Computed values

Within GGA-PBEsol, cubic Ca6Mg23 (space group Fm-3m) is found to have a density ρ of 1.75 g/cm³, a formation energy with respect to competing phases of 10 meV/atom and a N(E_F) of 0.61 per eV per atom. cubic Fe3Ni4Al8 (space group Pm-3m) was studied in r2SCAN meta-GGA, where its density ρ equals 5.48 g/cm³, its formation energy with respect to competing phases equals 25 meV/atom, its atomization energy per atom equals 4.57 eV atom⁻¹ and its N(E_F) equals 0.32 per eV per atom. Within PET-OMat, on slabs that it relaxed and DFT didn't, NaLa5S8 (space group I-4) (face: (0 0 1)) is found to have an average surface energy of the equilibrium crystal shape from slabs relaxed only with a machine-learning potential of 0.58 J m-2, an area fraction of the dominant facet family in the Wulff shape (slabs relaxed by MLIP only) of 33 %, a flatness of the Wulff polyhedron from surface slabs optimised solely by an ML potential of 1, an elongation of the equilibrium crystal shape from slabs relaxed only with a machine-learning interatomic potential of 1.11, a Wulff particle sphericity Ψ (slabs relaxed by MLFF only) of 0.96 and a {001} area fraction of the Wulff shape (slabs relaxed by MLIP only) of 4 %. monoclinic Gd8Ta7ReO32 (space group C2) was studied in HSE06 hybrid DFT, where its theoretical bandgap equals 2.37 eV.